DFT results

r2SCAN meta-GGA run on CeTa2O6 (P4/mmm) (remark: the magnetic order is undecided) finished: magnetic moment = 0.13 μB per atom